Relaxed structures from a DFT study of Cd on Ga's site next to Mg on Ga's site in GaP (F-43m)

They can include metastable forms and reference structures, such as a clean host or a free molecule. Learned potentials proposed many of the starting structures, and made any amorphous part.

A periodic cell (CdGa126MgP128, charge -1, net moment 1 μB), relaxed in r2SCAN:
256
Lattice="-10.9039 10.9039 10.9039 10.9039 -10.9039 10.9039 10.9039 10.9039 -10.9039" pbc="T T T"
Ga 10.903 8.178 -8.176
P 12.264 6.817 -6.815
P 9.537 9.542 -6.816
Ga 13.627 8.176 -5.45
Ga 8.171 13.622 -5.452
Ga 5.449 5.455 -5.45
Ga 10.882 5.477 -5.444
Ga 8.165 8.189 -5.45
Ga 5.449 10.906 -5.448
P 6.811 4.092 -4.087
P 12.233 4.151 -4.057
P 4.088 6.816 -4.086
P 9.524 6.835 -4.083
P 6.809 9.546 -4.084
P 4.091 12.266 -4.082
Ga 10.896 2.738 -2.719
Ga 16.322 2.752 -2.716
Ga 8.172 5.458 -2.722
Ga 13.621 5.478 -2.705
Ga 5.445 8.183 -2.716
Ga 10.897 8.186 -2.72
Ga 2.729 10.903 -2.712
Ga 8.187 10.908 -2.733
Ga 5.456 13.635 -2.723
P 6.806 1.361 -1.356
P 4.085 4.074 -1.376
P 9.532 4.096 -1.355
P 6.811 6.816 -1.36
P 4.091 9.543 -1.351
P 9.537 9.544 -1.36
P 6.837 12.271 -1.381
P 4.093 15.02 -1.383
P 1.364 17.718 -1.362
P 12.24 1.369 -1.341
P 14.986 4.121 -1.338
P 12.26 6.835 -1.346
P 1.372 12.267 -1.347
Ga 0.002 0 0.003
Ga 5.447 -0.001 0.003
Ga 10.891 0.004 0.01
Ga 2.721 2.722 -0.005
Ga 8.175 2.723 0.002
Ga 13.623 2.732 -0.001
Ga 19.071 2.72 -0.011
Ga 5.451 5.432 -0.015
Ga 10.9 5.458 0.005
Ga 2.71 8.161 -0.01
Ga 8.168 8.186 0.01
Ga 0.006 10.884 0.007
Ga 5.467 10.931 -0.004
Ga 2.761 13.645 -0.004
Ga 0.008 16.35 0.009
P 4.086 6.779 1.333
P 1.325 9.472 1.326
P 4.167 12.339 1.311
P 1.364 -1.364 1.364
P 6.814 -1.362 1.363
P 12.272 -1.358 1.359
P 4.085 1.362 1.364
P 9.532 1.361 1.373
P 14.99 1.363 1.357
P 20.438 1.361 1.358
P 1.357 4.081 1.358
P 6.815 4.08 1.361
P 12.264 4.092 1.368
P 17.709 4.081 1.359
P 9.537 6.815 1.366
P 6.807 9.539 1.37
P -1.348 12.267 1.373
P 1.368 14.987 1.369
P -1.363 17.718 1.365
Ga 10.915 -2.715 2.725
Ga 16.35 -2.72 2.724
Ga 2.726 -0.001 2.727
Ga 8.174 -0.002 2.732
Ga 13.632 0.002 2.722
Ga 19.078 -0.001 2.723
Ga -0.006 2.722 2.722
Ga 5.451 2.724 2.726
Ga 10.91 2.718 2.727
Ga 16.349 2.722 2.723
Ga 2.722 5.447 2.723
Ga 8.193 5.429 2.725
Ga 13.628 5.455 2.729
Ga 5.464 8.114 2.715
Ga -0.01 8.161 2.711
Ga 10.895 8.182 2.731
Ga -2.713 10.903 2.73
Mg 2.749 10.94 2.75
Ga 8.187 10.929 2.704
Ga 5.494 13.687 2.675
Ga 2.731 16.35 2.732
Ga -0.005 13.645 2.761
P 6.887 12.357 3.995
P 6.816 -4.086 4.089
P 12.279 -4.076 4.088
P 17.707 -4.078 4.09
P 4.088 -1.365 4.089
P 9.543 -1.362 4.091
P 14.993 -1.357 4.089
P 1.363 1.362 4.086
P 6.813 1.362 4.093
P 12.272 1.359 4.091
P 17.713 1.359 4.087
P -1.376 4.074 4.086
P 4.088 4.085 4.089
P 9.553 4.073 4.092
P 14.993 4.089 4.089
P -4.087 6.816 4.089
P 1.332 6.779 4.087
P 6.844 6.775 4.09
P 12.265 6.815 4.09
P 4.081 9.331 4.082
P -1.352 9.543 4.092
P 9.53 9.543 4.086
P -4.083 12.266 4.092
P -1.384 15.02 4.094
P 4.089 14.988 4.09
P 1.31 12.339 4.168
Ga 10.917 -5.436 5.448
Ga 0.002 -0.001 5.448
Ga -5.451 5.455 5.45
Ga -2.717 8.183 5.446
Ga -5.449 10.906 5.45
Cd 5.438 10.944 5.439
Ga 10.892 10.903 5.449
Ga 5.445 16.352 5.446
Ga 8.178 -2.726 5.451
Ga 13.635 -2.719 5.456
Ga 5.45 -0.001 5.451
Ga 10.907 -0.002 5.456
Ga 2.726 2.724 5.452
Ga 8.183 2.72 5.456
Ga 13.637 2.721 5.455
Ga -0.016 5.432 5.451
Ga 5.455 5.444 5.456
Ga 10.919 5.435 5.453
Ga 2.714 8.114 5.465
Ga 8.196 8.15 5.457
Ga -0.005 10.931 5.468
Ga -2.724 13.635 5.457
Ga 2.674 13.687 5.494
P 4.088 -4.086 6.817
P 9.54 -4.089 6.814
P 1.362 -1.362 6.815
P 6.812 -1.364 6.813
P 12.27 -1.362 6.821
P -1.357 1.361 6.807
P 4.092 1.362 6.814
P 9.546 1.36 6.82
P -4.088 4.092 6.812
P 1.36 4.08 6.816
P 6.82 4.079 6.821
P 12.277 4.079 6.82
P -1.361 6.816 6.812
P 4.089 6.775 6.844
P 9.564 6.787 6.819
P -4.085 9.546 6.809
P 1.369 9.539 6.808
P 12.261 9.542 6.812
P -1.382 12.271 6.838
P 9.525 12.268 6.803
P 6.808 14.989 6.809
P 6.874 9.438 6.875
P 3.994 12.357 6.888
Ga 8.169 -5.456 8.17
Ga 13.627 -5.466 8.166
Ga 5.45 -2.726 8.178
Ga 10.902 -2.728 8.179
Ga 2.731 -0.002 8.175
Ga 8.174 -0.002 8.175
Ga 0.001 2.723 8.176
Ga 5.455 2.72 8.184
Ga 10.914 2.717 8.189
Ga 2.724 5.429 8.194
Ga 8.183 5.443 8.184
Ga -2.723 5.458 8.173
Ga 13.634 5.464 8.166
Ga -5.451 8.189 8.166
Ga 0.009 8.186 8.169
Ga 5.456 8.15 8.197
Ga 10.904 8.175 8.179
Ga -2.734 10.908 8.188
Ga 2.703 10.929 8.188
Ga 8.173 10.895 8.174
Ga -5.453 13.622 8.172
P 9.533 -6.82 9.534
P 6.813 -4.089 9.541
P 12.264 -4.111 9.522
P 4.09 -1.362 9.544
P 9.533 -1.364 9.534
P 1.372 1.361 9.533
P 6.82 1.36 9.547
P -1.355 4.096 9.533
P 9.548 4.082 9.549
P -4.084 6.835 9.524
P 1.365 6.815 9.538
P -6.817 9.542 9.538
P -1.361 9.544 9.538
P 4.085 9.543 9.531
P 9.547 9.538 9.548
P 6.802 12.268 9.526
P 4.091 4.073 9.554
P 6.818 6.787 9.564
Ga 10.898 -5.456 10.898
Ga 5.447 -5.436 10.918
Ga 2.724 -2.715 10.916
Ga 8.178 -2.728 10.903
Ga 0.009 0.004 10.892
Ga 5.455 -0.002 10.908
Ga -2.72 2.738 10.897
Ga 2.726 2.718 10.911
Ga 8.189 2.717 10.915
Ga 5.452 5.435 10.92
Ga -5.445 5.477 10.883
Ga 0.004 5.458 10.901
Ga -8.177 8.178 10.904
Ga -2.721 8.186 10.898
Ga 2.73 8.182 10.896
Ga 8.178 8.175 10.905
Ga 5.448 10.903 10.893
P -1.342 1.369 12.241
P -4.057 4.151 12.234
P 4.088 -4.076 12.279
P 9.521 -4.111 12.265
P 1.358 -1.357 12.273
P 6.82 -1.362 12.27
P 4.09 1.359 12.273
P 1.367 4.092 12.265
P 6.819 4.079 12.277
P -6.816 6.817 12.265
P -1.347 6.835 12.261
P 4.089 6.815 12.265
P 6.811 9.542 12.262
Ga 8.165 -5.466 13.628
Ga 5.455 -2.719 13.636
Ga 2.722 0.002 13.633
Ga -0.002 2.732 13.624
Ga 5.454 2.721 13.638
Ga -2.706 5.478 13.622
Ga 2.728 5.455 13.629
Ga 8.165 5.464 13.635
Ga -5.451 8.176 13.628
P 4.088 -1.357 14.994
P 1.356 1.363 14.991
P -1.339 4.121 14.987
P 4.088 4.089 14.993
Ga 2.722 2.722 16.35
Ga -2.716 2.752 16.323
Ga 2.723 -2.72 16.351
P 4.089 -4.078 17.708
P 4.086 1.359 17.714
P 1.359 4.081 17.71
Ga 2.722 -0.001 19.078
Ga -0.012 2.72 19.072
P 1.357 1.361 20.439

A periodic cell (CdGa126MgP128, charge -2), relaxed in r2SCAN:
256
Lattice="-10.9039 10.9039 10.9039 10.9039 -10.9039 10.9039 10.9039 10.9039 -10.9039" pbc="T T T"
Ga 10.906 10.895 -10.893
P 9.541 12.256 -9.529
Ga 10.908 8.177 -8.176
Ga 8.173 10.898 -8.173
P 12.273 6.817 -6.818
P 9.541 9.536 -6.815
Ga 10.908 5.458 -5.459
Ga 8.173 8.177 -5.454
Ga 8.175 13.627 -5.455
Ga 5.448 5.449 -5.446
P 6.818 4.087 -4.086
P 12.27 4.099 -4.099
P 4.105 6.813 -4.067
P 9.543 6.82 -4.094
P 6.81 9.537 -4.094
P 9.54 12.257 -4.1
P 6.812 14.991 -4.093
Ga 5.459 2.719 -2.72
Ga 10.909 2.742 -2.739
Ga 16.366 2.737 -2.737
Ga 2.732 5.442 -2.719
Ga 8.18 5.459 -2.731
Ga 13.641 5.463 -2.737
Ga 5.458 8.173 -2.716
Ga 10.908 8.181 -2.728
Ga 8.175 10.894 -2.737
Ga 5.445 13.623 -2.734
P 6.819 1.361 -1.358
P 12.27 1.388 -1.387
P 17.723 1.367 -1.366
P 4.097 4.082 -1.354
P 9.543 4.103 -1.376
P 14.999 4.097 -1.37
P 6.823 6.816 -1.355
P 12.269 6.818 -1.365
P 4.085 9.54 -1.366
P 9.542 9.541 -1.364
P 6.809 12.25 -1.379
P 4.08 14.986 -1.372
P 1.368 1.347 -1.348
P 1.387 6.812 -1.343
Ga 5.467 -0.012 0.016
Ga 10.931 0.016 -0.007
Ga 16.357 0.007 -0.006
Ga 2.732 2.719 0.008
Ga 8.188 2.739 -0.01
Ga 13.638 2.732 -0.008
Ga 19.088 2.715 0.012
Ga 0.006 5.448 -0.002
Ga 5.457 5.45 0.006
Ga 10.908 5.454 -0.004
Ga 2.738 8.173 0.009
Ga 8.183 8.178 0.005
Ga 13.614 8.184 0.015
Ga 5.446 10.898 -0.006
Ga 2.718 13.623 -0.006
Ga 8.169 13.612 -0.02
Ga 5.445 16.346 -0.007
Ga -0.004 16.362 0.004
Ga 2.717 19.077 -0.012
P 9.543 1.39 1.335
P 6.786 14.939 1.333
P 4.068 17.716 1.338
P 1.367 -1.367 1.368
P 6.827 -1.361 1.376
P 17.713 -1.362 1.364
P 4.094 1.361 1.368
P 15.016 1.388 1.359
P 1.366 4.087 1.368
P 6.816 4.09 1.364
P 12.271 4.094 1.358
P 4.098 6.816 1.373
P 9.543 6.814 1.365
P 1.358 9.537 1.358
P 6.815 9.542 1.363
P 12.255 9.544 1.374
P 4.074 12.251 1.358
P 1.358 14.99 1.36
P -1.365 17.724 1.368
Ga 16.339 -2.724 2.728
Ga 2.738 -0.007 2.735
Ga 8.192 0.042 2.739
Ga 13.636 0.016 2.698
Ga 0.002 2.723 2.729
Ga 5.444 2.736 2.736
Ga 10.909 2.721 2.72
Ga 16.369 2.742 2.72
Ga 8.18 5.447 2.728
Ga -2.719 5.458 2.722
Ga 2.722 5.458 2.729
Ga 13.633 5.454 2.721
Ga -0.002 8.177 2.722
Ga 5.457 8.179 2.732
Ga 10.898 8.179 2.731
Ga -2.722 10.898 2.722
Ga 2.715 10.895 2.724
Ga 8.176 10.91 2.725
Ga -0.004 13.627 2.724
Ga 5.433 13.613 2.718
Ga -2.731 16.363 2.734
Ga 2.728 16.352 2.719
P 17.712 -4.086 4.092
P 4.103 -1.364 4.09
P 14.978 -1.363 4.088
P 9.576 -1.203 4.054
P 1.366 1.363 4.09
P 6.79 1.385 4.093
P 12.294 1.39 4.087
P 17.715 1.363 4.088
P -1.363 4.09 4.089
P 4.077 4.101 4.092
P 9.541 4.085 4.089
P 15.006 4.103 4.086
P -4.084 6.82 4.087
P 1.358 6.82 4.091
P 6.817 6.814 4.092
P 12.264 6.814 4.086
P -1.364 9.536 4.089
P 4.087 9.541 4.09
P 9.54 9.545 4.089
P -4.079 12.257 4.09
P 1.35 12.256 4.088
P 6.814 12.27 4.088
P -1.363 14.994 4.089
P 4.065 14.967 4.085
P 12.317 -4.157 4.157
Cd 8.189 -2.709 5.441
Ga 0.004 -0.006 5.448
Ga 10.891 0.042 5.437
Ga 16.343 -0.006 5.443
Ga 13.64 2.739 5.441
Ga 10.901 5.447 5.45
Ga -5.447 5.459 5.449
Ga 8.182 8.179 5.447
Ga 13.625 8.178 5.447
Ga 5.454 10.909 5.448
Ga 2.713 13.619 5.445
Ga 5.444 16.345 5.419
Ga 10.949 -5.489 5.493
Ga 13.627 -2.751 5.463
Ga 2.741 -2.724 5.45
Ga 5.439 0.021 5.48
Ga 2.71 2.743 5.458
Ga 8.172 2.721 5.457
Ga -0.009 5.459 5.456
Ga 5.448 5.454 5.456
Ga -2.725 8.177 5.456
Ga 2.723 8.181 5.456
Ga -5.441 10.894 5.454
Ga -0.006 10.898 5.456
Ga -2.724 13.627 5.454
P 6.819 -6.805 6.81
P 4.102 -4.086 6.811
P 1.368 -1.362 6.814
P 12.254 -1.361 6.803
P 4.061 1.391 6.82
P 9.537 1.385 6.84
P 14.987 1.361 6.81
P 1.351 4.101 6.818
P 6.81 4.093 6.82
P 12.266 4.09 6.814
P -1.367 6.818 6.822
P 4.087 6.817 6.817
P 9.538 6.814 6.812
P 14.985 6.816 6.807
P -4.084 9.537 6.82
P 1.361 9.541 6.82
P 6.825 9.544 6.804
P -6.8 12.25 6.82
P -1.363 12.267 6.818
P 4.091 12.271 6.81
P 9.623 -4.172 6.881
P 6.732 -1.285 6.897
Ga 10.912 -8.195 8.197
Ga 8.211 -5.462 8.185
Ga 10.919 -2.751 8.179
Ga 5.434 -2.694 8.195
Ga 2.723 0.007 8.185
Ga 8.15 0.021 8.19
Ga 13.614 -0.012 8.162
Ga -0.007 2.717 8.167
Ga 5.443 2.733 8.187
Ga 10.893 2.736 8.186
Ga -2.732 5.449 8.182
Ga 2.715 5.463 8.189
Ga 8.173 5.454 8.181
Ga 13.624 5.45 8.172
Ga -5.462 8.173 8.171
Ga -0.002 8.18 8.194
Ga 5.467 8.183 8.163
Ga 10.897 8.179 8.173
Ga -8.172 10.898 8.184
Ga -2.718 10.897 8.191
Ga 2.732 10.911 8.176
Ga 8.181 10.909 8.176
P 6.819 -4.086 9.528
P 9.539 -1.364 9.527
P 1.357 1.368 9.544
P 12.262 1.361 9.536
P -1.367 4.066 9.52
P 4.081 4.098 9.548
P -4.111 6.813 9.524
P 6.812 6.817 9.543
P 12.257 6.816 9.532
P -6.812 9.54 9.544
P 4.117 9.544 9.513
P 9.539 9.541 9.542
P 9.545 -6.841 9.565
P 4.06 -1.359 9.569
P 6.809 1.391 9.568
P 9.538 4.101 9.552
P 1.36 6.818 9.553
P -1.363 9.541 9.555
Ga 5.462 -5.441 10.892
Ga 8.179 -2.724 10.889
Ga -0.004 0.005 10.907
Ga 5.445 0.007 10.906
Ga 10.895 -0.007 10.891
Ga 2.715 2.737 10.915
Ga 8.171 2.743 10.919
Ga -0.035 5.445 10.9
Ga 5.441 5.463 10.915
Ga -2.738 8.153 10.907
Ga 2.743 8.211 10.886
Ga 8.173 8.181 10.906
P -1.431 6.747 12.217
P 1.434 9.601 12.196
P 6.825 -6.804 12.263
P 4.091 -4.086 12.264
P 9.543 -4.087 12.261
P 6.816 -1.362 12.262
P -1.365 1.366 12.266
P 4.085 1.368 12.272
P 9.54 1.363 12.264
P 1.358 4.099 12.271
P 6.811 4.101 12.279
P 4.076 6.818 12.27
Ga 5.454 -2.723 13.625
Ga 2.723 0.005 13.634
Ga -0.007 2.742 13.637
Ga 5.462 2.717 13.636
Ga -2.768 5.414 13.584
Ga -5.454 8.153 13.614
Mg 0.008 8.18 13.621
Ga 2.729 5.445 13.664
P -4.155 6.732 14.91
P 4.09 -1.363 14.992
P 1.363 1.366 14.994
P -1.364 4.102 14.994
P 4.11 4.066 14.996
Ga -2.72 2.741 16.349
Ga 0.001 0.007 16.357
Ga 2.745 2.708 16.364
P 1.362 -1.362 17.718
P -1.362 1.366 17.72
P 1.393 4.035 17.747
